Calculations on substitutional Ni on the Al site in Ga3AlP4 (#215) (ordered alloy) with r²SCAN yield a number of unpaired electrons (q = 0) of 3, a number of unpaired electrons (q = -1) of 2, a number of unpaired electrons (q = -2) of 1, a μ_Ni in the PAW sphere at defect charge state q = 0 of 1.30 μB, a μ_Ni in the PAW sphere at defect charge state q = -1 of 1.15 μB and a μ_Ni in the PAW sphere at defect charge state q = -2 of 0.68 μB.

With HSE06, we obtain for W on In's site next to a vacancy of Ga in InGaZnO4 (P2/m) (with its cations ordered, on the In site with 6 O neighbours at a mean 2.19 Å, net spin 0 μB at charge 0 and 1 μB at charge -1, in a metastable form at charge 0) (remark: the same atoms are lower as another defect; such energies were too low in their lab check) a vertical absorption energy for exciting an electron from the defect at charge -1 to the conduction band of 1.25 eV and a vertical emission energy for recombination of a valence band hole with the defect in charge state -1 of 1.77 eV.